## Ni5Ga2Sn in I4/mmm
r²SCAN results
mean Bader basin volume (Ni): 11.9 Å³
mean Bader basin volume (Ga): 11.5 Å³
mean Bader basin volume (Sn): 15.5 Å³

## In3UCl7 in Cm
r2SCAN+U results
mean Bader basin volume (In): 32.5 Å³
mean Bader basin volume (U): 19.0 Å³
mean Bader basin volume (Cl): 32.5 Å³

## tetragonal In₂ZnSc₃ in P4/mmm
r²SCAN results
mean Bader basin volume (Sc): 13.2 Å³
mean Bader basin volume (Zn): 24.5 Å³
mean Bader basin volume (In): 30.9 Å³

## monoclinic La₆CP₂Se₃ in C2/m
r2SCAN+rVV10 results
mean Bader basin volume (La): 22.6 Å³
mean Bader basin volume (C): 23.4 Å³
mean Bader basin volume (P): 31.4 Å³
mean Bader basin volume (Se): 33.4 Å³

## trigonal Ti₄Sb₂AsP in P3̄m1
r²SCAN results
mean Bader basin volume (Ti): 10.7 Å³
mean Bader basin volume (Sb): 29.3 Å³
mean Bader basin volume (As): 24.3 Å³
mean Bader basin volume (P): 22.6 Å³

## K2Zn(NH2)4 in P21/c
r²SCAN results
mean Bader basin volume (K): 20.2 Å³
mean Bader basin volume (Zn): 12.4 Å³
mean Bader basin volume (N): 17.9 Å³
mean Bader basin volume (H): 4.7 Å³

## KTl3F6 in P21/c
r²SCAN results
mean Bader basin volume (K): 19.2 Å³
mean Bader basin volume (Tl): 25.5 Å³
mean Bader basin volume (F): 16.4 Å³

## orthorhombic Cu₃Rh₂Ba in Cmcm
r²SCAN results
mean Bader basin volume (Ba): 25.8 Å³
mean Bader basin volume (Rh): 19.3 Å³
mean Bader basin volume (Cu): 15.0 Å³